First-principles data

MACE-MPA-0 (machine-learned potential) run on orthorhombic ZrTi3O8 (space group #21) finished: formation energy referenced to the I41/amd phases of TiO2 and ZrO2 = 18.27 meV/atom
DFT (r2SCAN) run on tetragonal zirconium titanate (ZrTiO4) (space group #119) finished: formation energy referenced to the I41/amd phases of TiO2 and ZrO2 = 31.95 meV/atom